Calculated properties

We ran r²SCAN on LiMgYAg (Pmm2) (4 + 4 superlattice) and found that its average distance from Li to its 8 nearest neighbors is 3.027 angstrom.